Computed values

crystal  space group  theory  total magnetic moment per atom [μB/atom]
CrVAsO6  P312  r²SCAN  0.00